Q: What does RPBE//r2SCAN+rVV10 give for H2 adsorbed on TiN(111) covered by a full O layer sitting where the next N layer would be, one-third H-terminated, with the O-MoF5* formed by O-H* + MoF6 → O-MoF5* + HF (0.93 nm² cell) (remark: not checked against measurements)?
A: The adsorption energy of the intact molecule, negative when bound is -0.01 eV.

Task: estimate the r2SCAN+rVV10 result for the reaction [C4H7O2]* + Ru(tmm)(CO)3 → [C4H7O2]Ru(tmm)(CO)2* + CO (Ru(tmm)(CO)3 = tricarbonyl(trimethylenemethane)ruthenium) at a full inhibitor layer of butanoic acid (bound by nPrCOOH → C4H7O2* + ½ H2; 6.1 per nm²), less one molecule per cell, on bare copper(111) (1.48 nm² cell) (remark: an unconfirmed saddle).
Answer: Bader charge of the reacting O atom at the transition state -1.23 e, Bader charge of the reacting Ru atom at the transition state 0.90 e and Bader charge of the reacting C atom at the transition state 1.15 e

Task: estimate the r2SCAN+rVV10 result for dimethylbis(methylcyclopentadienyl)hafnium adsorbed on a full inhibitor layer of acetic acid (bound by AcOH → C2H3O2* + ½ H2; 7.4 per nm²) on bare tungsten(110) (1.48 nm² cell) (remark: not checked against measurements).
Answer: adsorption energy of the intact molecule, negative when bound -0.48 eV

Task: estimate the transition-state theory on r2SCAN+rVV10 result for the reaction RuO4 → RuO4* (between the inhibitors) at a full inhibitor layer of 1-octanethiol (bound by OctSH → C8H17S* + ½ H2; 5.7 per nm²) on bare ruthenium(0001) (1.57 nm² cell, gas at 10 Pa) (remark: not checked against measurements; from a constrained structure, not a true saddle; the adsorbed precursor is ionized, so this holds only at about one per cell; the inhibitors move aside, over an unknown barrier; the top may be a constrained point on the way into the layer; with estimated vibrations).
Answer: log10 of the net rate per site in s⁻¹ at 150 °C, for this reaction in the absence of competing ones 1.3, log10 of the net rate per site in s⁻¹ at 250 °C, for this reaction in the absence of competing ones 1.2 and log10 of the net rate per site in s⁻¹ at 350 °C, for this reaction in the absence of competing ones 1.1

Q: What does optB88-vdW//r2SCAN+rVV10 give for the reaction N-H* + Hf(NMe2)4 → N-Hf(NMe2)3* + HNMe2 (Hf(NMe2)4 = tetrakis(dimethylamido)hafnium) on monoclinic HfO2(001) after amination to coverages of 3.8 nm⁻² bridging NH2 and 3.8 nm⁻² bridging OH (1.06 nm² cell) (remark: r2SCAN+rVV10 missed its lab check on barriers; the slab has a lower form)?
A: The saddle-point energy relative to the isolated reactants is -0.74 eV.

Task: estimate the r2SCAN+rVV10 result for the reaction C10H23Si* + H2O → C10H24OSi + H* at a full inhibitor layer of (dimethylamino)dimethyl(octyl)silane (bound by SiMe2(nOct)(NMe2) + H* → SiC10H23* + C2H7N; 2.8 per nm²) on amorphous SiO2 with 4.1×10¹⁴ OH/cm² (1.45 nm² cell) (remark: one patch of a glass that a learned potential made; the reference surface relaxed to a lower form; the slab has a lower form).
Answer: Bader charge of the reacting Si atom at the transition state 3.01 e and Bader charge of the reacting H atom at the transition state 0.67 e